crystal, case, theory, remark, transition-state volume per cation [Å3], calculated electronic band gap (at the transition state) [eV]
polar orthorhombic (Pca21) HfO2 with Y on 6.25% of the cation sites and Ta on 6.25% of the cation sites, "stress-free, one quasi-random Hf28Y2Ta2O64 cell, uniform polarization reversal with the polar and spacer layers swapping roles", r²SCAN+rVV10, another path to the same state is lower, 35.46, 4.67